amorphous In-Ga-Zn oxide (In:Ga:Zn = 4:2:3), Zn atom (bonded to 5 O; 2.95 Å from the defect) at interstitial H (charge -1; as a hydroxyl; nearest metals In at 2.6 Å, In at 2.8 Å, Zn at 2.8 Å, In at 2.9 Å and Zn at 3.0 Å); DFT (r2SCAN) (remark: such values missed their lab check; a learned potential made the glass; it may ionize in a larger cell; metals trap two of the electrons, and in HSE06 such forms are almost never as stable as charge +1; the sign means little, as η is near 1); C_Q (e²qQ/h) of ⁶⁷Zn: -11.4 MHz; asymmetry η$_{Q}$ of the quadrupole coupling tensor: 0.99
amorphous InGaZnO_x (In/Ga/Zn molar ratio 1/3/6), Zn atom (bonded to 4 O; 2.40 Å from the defect) at an O vacancy (charge +2; the missing O was bonded to 1 Ga and 3 Zn; nearest metals Ga at 2.1 Å, Zn at 2.4 Å, Zn at 2.4 Å, Zn at 2.6 Å and Zn at 2.9 Å); DFT (r2SCAN) (remark: such values missed their lab check; a learned potential made the glass; includes a lasting rearrangement of the glass); C_Q (e²qQ/h) of ⁶⁷Zn: 24.5 MHz; asymmetry η$_{Q}$ of the quadrupole coupling tensor: 0.83
InGaZnO$_{4}$ (amorphous), Zn atom (bonded to 6 O at 1.99 to 2.27 Å), defect-free, melt-quenched sample 2; r2SCAN with semicore states (remark: such values missed their lab check; a learned potential made the glass; the sign means little, as η is near 1); C_Q (e²qQ/h) of ⁶⁷Zn: 3.0 MHz
amorphous In-Zn oxide (In:Zn = 1:5), Zn atom (bonded to 3 O at 1.91 to 1.97 Å), defect-free, quenched sample 2; HSE06 on r2SCAN geometries (remark: such values missed their lab check; a learned potential made the glass); C_Q (e²qQ/h) of ⁶⁷Zn: 45.4 MHz
amorphous InGaZnO_x (In/Ga/Zn molar ratio 5/1/6), Zn atom (bonded to 4 O at 1.91 to 1.99 Å) (the higher in coupling of 2 such), defect-free, melt-quenched sample 2; DFT (r2SCAN) (remark: such values missed their lab check; a learned potential made the glass); C_Q (e²qQ/h) of ⁶⁷Zn: -12.2 MHz; asymmetry η$_{Q}$ of the quadrupole coupling tensor: 0.53
amorphous InGaZnO_x (In/Ga/Zn molar ratio 1/1/2), Zn atom (bonded to 4 O; 2.94 Å from the defect) at an O vacancy holding one H (charge +1; as H on metal; the missing O was bonded to 1 In and 2 Zn; nearest metals Zn at 1.8 Å, In at 2.0 Å, Zn at 2.8 Å, Zn at 2.9 Å and Zn at 3.0 Å); HSE06 on r2SCAN geometries (remark: such values missed their lab check; a learned potential made the glass); C_Q (e²qQ/h) of ⁶⁷Zn: -21.0 MHz
amorphous InGaZnO_x (In/Ga/Zn molar ratio 3/1/2), Zn atom (bonded to 4 O; 3.58 Å from the defect) at interstitial H (charge -1; as a hydroxyl; nearest metals Ga at 2.3 Å, In at 2.7 Å, In at 2.7 Å, Zn at 3.1 Å and In at 3.2 Å); LAK on r2SCAN geometries (remark: such values missed their lab check; a learned potential made the glass; metals trap two of the electrons, and in HSE06 such forms are almost never as stable as charge +1; includes a lasting rearrangement of the glass); C_Q (e²qQ/h) of ⁶⁷Zn: -30.1 MHz
amorphous InGaZnO_x (In/Ga/Zn molar ratio 2/1/3), Zn atom (bonded to 4 O at 1.92 to 2.07 Å) (the 2nd highest in coupling of 3 such), defect-free, melt-quenched sample 2; HSE06 on r2SCAN geometries (remark: such values missed their lab check; a learned potential made the glass); C_Q (e²qQ/h) of ⁶⁷Zn: 20.4 MHz
amorphous In-Zn oxide (In:Zn = 1:2), Zn atom (bonded to 4 O at 1.97 to 2.04 Å) (the higher in coupling of 2 such), defect-free, quenched sample 2; HSE06 on r2SCAN geometries (remark: such values missed their lab check; a learned potential made the glass); C_Q (e²qQ/h) of ⁶⁷Zn: 10.5 MHz
a-InZnO (In:Zn = 1:1), Zn atom (bonded to 4 O; 2.36 Å from the defect) at interstitial H (charge -1; as a hydroxyl; nearest metals Zn at 2.4 Å, Zn at 2.4 Å, Zn at 2.5 Å, In at 2.7 Å and In at 3.0 Å); HSE06 on r2SCAN geometries (remark: such values missed their lab check; a learned potential made the glass; it may ionize in a larger cell; metals trap two of the electrons, and in HSE06 such forms are almost never as stable as charge +1); C_Q (e²qQ/h) of ⁶⁷Zn: 40.7 MHz
amorphous InGaZnO_x (In/Ga/Zn molar ratio 2/1/2), Zn atom (bonded to 4 O at 1.95 to 2.20 Å), defect-free, melt-quenched sample 3; HSE06 on r2SCAN geometries (remark: such values missed their lab check; a learned potential made the glass); C_Q (e²qQ/h) of ⁶⁷Zn: 28.2 MHz
amorphous InGaZnO_x (In/Ga/Zn molar ratio 2/2/1), Zn atom (bonded to 4 O; 3.03 Å from the defect) at interstitial H (charge -1; as a hydroxyl; nearest metals In at 2.5 Å, Zn at 2.5 Å, In at 2.9 Å, Zn at 3.0 Å and In at 3.2 Å); HSE06 on r2SCAN geometries (remark: such values missed their lab check; a learned potential made the glass; metals trap two of the electrons, and in HSE06 such forms are almost never as stable as charge +1; includes a lasting rearrangement of the glass); C_Q (e²qQ/h) of ⁶⁷Zn: 11.0 MHz